r2SCAN run on Ni at the Σ7 (321)[-111] symmetric tilt grain boundary in bcc W, on the most open W site of the GB, 1 solute/0.94 nm² (remark: this method missed its lab check) finished: solute binding energy relative to a substitutional site in bulk W, negative if bound = -0.14 eV
ωB97M-V//ωB97X-D3(BJ) run on gas-phase dissociative ionization e⁻ + ZrCl3(OEt) → ZrCl2(OEt) + Cl⁺ + 2 e⁻ (remark: not checked against measurements) finished: thermochemical threshold Eth(0 K) = 17.97 eV
r2SCAN ΔSCF on r2SCAN+rVV10 geometries run on bare Cu(111), C atom (bonded to 2 F and C, and to Cu of the surface; one of 2 alike) of intact adsorbed hexafluorobutadiene, coverage 1.14 per nm² (remark: its lab check passed, but had no case like this) finished: C 1s binding energy (referenced to the Fermi level, calibrated to one measured line) = 287.50 eV
RPBE//r2SCAN+rVV10 run on β-Si3N4(0001) terminated with 6.0 NH2/nm² and 6.0 NH/nm², etch step (*N)2(*NH)SiF + H2O(g) + H2O(g) → (*N)2SiF(OH)···*NH2 + H2O(g) (H2O adding across the Si-N back bond (to *NH), with a second H2O as the proton's relay), 1.50 nm² surface cell (remark: r2SCAN+rVV10 missed its lab check on barriers; a lower path may exist) finished: ΔE‡ relative to the adsorbed state = 2.15 eV, transition-state energy relative to the separated reactants = 1.80 eV, reverse activation barrier relative to the adsorbed products = 0.68 eV
DD-r2SCAN run on β-Ga2O3, Mn_Ga, 6-coordinate Ga site, mean Ga–O bond length 2.00 Å, spin-only moments 4 μB (charge 0) and 5 μB (charge -1) (remark: such values missed their lab check) finished: photon energy of vertical emission on electron capture at charge 0, if radiative = 0.17 eV, vertical electron photoionization energy of the defect in charge state -1 = 3.16 eV
DD-PBE0 on r2SCAN+rVV10 geometries run on (110)-oriented TiO2/SnO2 superlattice in the rutile structure, period: 2 + 1 cation planes, stress: zero, space group: P2/m (remark: not checked against measurements; the rutile cell can't hold a distortion that may lower it) finished: computed energy band gap = 3.64 eV
ωB97M-V//ωB97X-D3(BJ) run on gas-phase ion-pair formation e⁻ + Ru(cod)(CO)3 → Ru(CO)3⁻ + cod⁺ + e⁻, cod: 1,5-cyclooctadiene (remark: not checked against measurements) finished: thermochemical threshold Eth(0 K) = 9.46 eV
r2SCAN+rVV10//rev-vdW-DF2 run on SiF adsorbed on Rh(211) (remark: the same calculation in rev-vdW-DF2 missed its lab check; the slab's lower magnetic state isn't used) finished: formation energy E_f with respect to gaseous HF, SiH4 and H2 = -4.23 eV